According to PBE, AuInSn (C2/m, no. 12) has a smallest interatomic separation of 2.852 Å.
According to PBEsol, mohite (dicopper tin trisulfide) has a smallest interatomic separation of 2.271 Å.
At the r2SCAN level, WMo2C3 (Cm, no. 8) shows a smallest interatomic separation of 2.191 Å.
At the PBEsol level, Na2PS3 (C2/m, no. 12) shows a smallest interatomic separation of 2.031 Å.
At the r2SCAN level, HfNbNO3 (P21, no. 4) shows a smallest interatomic separation of 1.938 Å.
According to PBEsol, Y2AlSnSi2 (C2/m, no. 12) has a smallest interatomic separation of 2.662 Å.
At the r2SCAN level, LaTaO4 (P2/c) shows a smallest interatomic separation of 1.868 Å.
According to PBE, Ga6PAs5 (Cm, no. 8) has a smallest interatomic separation of 2.404 Å.
At the LDA level, HfTi2 (C2/m, no. 12) shows a smallest interatomic separation of 2.718 Å.
According to PBE, PdNiGe2 (P21/m, no. 11) has a smallest interatomic separation of 2.359 Å.
According to PBEsol, alpha-sodium metavanadate has a smallest interatomic separation of 1.639 Å.
At the PBEsol level, NiAg2Cu3 (C2/m, no. 12) shows a smallest interatomic separation of 2.554 Å.
According to PBEsol, InGaAlAs3 (Cm, no. 8) has a smallest interatomic separation of 2.455 Å.
According to PBE, Sc5GaN6 (C2/m, no. 12) has a smallest interatomic separation of 2.214 Å.
According to PBEsol, ordered Ta0.5Nb0.5C (C2/m, no. 12) has a smallest interatomic separation of 2.212 Å.
At the PBEsol level, ordered RuGe0.5Si0.5 (P21, no. 4) shows a smallest interatomic separation of 2.392 Å.
At the PBEsol level, MnRuP2 (P21/m) shows a smallest interatomic separation of 2.245 Å.
At the PBEsol level, Pt3Au2Cu (C2/m) shows a smallest interatomic separation of 2.674 Å.
At the PBE level, InGaAlBSb4 (Cm, no. 8) shows a smallest interatomic separation of 2.354 Å.
At the r2SCAN level, CaCd2C3N6 (C2/m) shows a smallest interatomic separation of 1.230 Å.
At the PBE level, the (001) surface plane of MgGeO3 (magnesium metagermanate) (C2/m, no. 12) (t_film = 17.8 Å) (remark: doubtful) shows a smallest interatomic separation of 1.789 Å.
According to r2SCAN, Sc2AlN3 (C2/m) has a smallest interatomic separation of 2.040 Å.
According to PBE, Hf4PdCd (C2/m, no. 12) has a smallest interatomic separation of 2.943 Å.
According to PBEsol, AlInGa4As6 (Cm) has a smallest interatomic separation of 2.436 Å.
According to PBEsol, TaAs2 (tantalum diarsenide) (C2/m, no. 12) has a smallest interatomic separation of 2.442 Å.
According to PBEsol, wolframite-type ScTaO4 (P2/c) has a smallest interatomic separation of 1.897 Å.
According to PBE, CoNiGeSi (P21, no. 4) has a smallest interatomic separation of 2.359 Å.
At the PBEsol level, In2GaPAs2 (Cm, no. 8) shows a smallest interatomic separation of 2.355 Å.
According to PBE, VMoH (Cm) has a smallest interatomic separation of 1.769 Å.
At the PBEsol level, wilkmanite (trinickel tetraselenide) shows a smallest interatomic separation of 2.364 Å.
According to PBE, KNiS2 (C2/c, no. 15) has a smallest interatomic separation of 2.166 Å.
At the PBE level, Co2Al5 (C2/m) shows a smallest interatomic separation of 2.524 Å.